{"compound": "MgSc₃Ni₂", "space_group": "P4/mmm, no. 123", "method": "SevenNet-l3i5 (machine-learned potential)", "lowest zone-center optical phonon frequency (negative if imaginary) [cm-1]": 70.35}
{"compound": "CdSn₃Zn₂O₆", "space_group": "Cm, no. 8", "system": "Fᵢ⁰ center, 24-atom cell", "method": "rVV10", "largest atomic shift in the host crystal [Å]": 0.169}
{"compound": "Cu₇Ag", "space_group": "P-6m2, no. 187", "method": "EAM (force field)", "K0 [GPa]": 136}
{"compound": "Ag4CdGe2S7", "space_group": "Cc", "method": "LDA", "remark": "doubtful: it includes the strain energy of another functional's geometry", "E_f [eV atom⁻¹]": -0.32}
{"compound": "Ba₂SO", "space_group": "P-4m2, no. 115", "method": "BEEF-vdW", "θD from elastic constants [K]": 116.4}
{"compound": "AsSe₂", "space_group": "C2/m, no. 12", "system": "2D form, 1 layer", "method": "vdW-DF2", "remark": "doubtful: it includes the strain energy of another functional's geometry", "E_f [eV atom⁻¹]": 0.14}
{"compound": "theta-Al2O3", "space_group": "C2/m", "system": "W substituting for Al (4-fold site), 1 in 12", "method": "HSE06", "a-axis length [Å]": 11.40, "lattice parameter b [Å]": 2.925, "lattice constant c [Å]": 5.919, "relative change in volume per atom [%]": 1.505}
{"compound": "PtNi5", "space_group": "P4/mmm", "system": "(110) surface, 7.3 Å film", "method": "HSE06", "computed bandgap [eV]": 0.00}
{"compound": "SrMg₅Ni₂", "space_group": "C2/m, no. 12", "method": "PET-OMat-S (machine-learned potential)", "average volume per atom [Å3/atom]": 21.8}
{"compound": "La2RuIrP2O2", "space_group": "P-4m2", "system": "neutral O vacancy (site 2 of 2), 32-atom cell", "method": "r2SCAN+rVV10", "DOS within ~0.4 eV of EF [states/eV per atom]": 0.253}
{"compound": "τ-manganese aluminum", "space_group": "P4/mmm, no. 123", "system": "Lu_Mn center, 1 in 16", "method": "MACE-MPA-0 (machine-learned potential)", "remark": "doubtful: it relaxed to a cell whose proportions differ from the given one's by over 8%", "substitutional energy [eV]": 1.28}
{"compound": "In4AlAs2Sb3", "space_group": "Imm2", "system": "(100) surface, 6.6 Å film", "method": "GGA-PBEsol", "remark": "doubtful", "WF [eV]": 4.64}
{"compound": "(1 0 0)-oriented Ga₂BAs₂Sb surface", "space_group": "Imm2, no. 44", "system": "9.7 Å film", "method": "LDA", "electron affinity [eV]": 4.39}
{"compound": "Zn₂GaNO₂", "space_group": "Cmc2₁, no. 36", "system": "Pb_Ga center, 1 in 6", "method": "HSE06", "remark": "doubtful: it includes the strain energy of another functional's geometry", "substitutional energy [eV]": 4.29}
{"compound": "La₃Ag₂Al₄", "system": "slab cut parallel to the (001) plane, about 8 Å thick (on the ordered crystal's own axes)", "method": "HSE12s", "computed bandgap [eV]": 0.00}
{"compound": "CaInAlS₄", "space_group": "Cmcm, no. 63", "system": "In_Al⁰ center, 28-atom cell", "method": "r²SCAN", "computed largest spacing between adjacent energy levels near the Fermi level [eV]": 1.928, "computed E_LUMO − E_HOMO [eV]": 1.928}